crystal  functional  remark  static dielectric constant
a-Y2O3-HfO2-Ta2O5 (molar ratio 64:24.6:11.4)  r2SCAN meta-GGA  a learned potential made the glass  18.9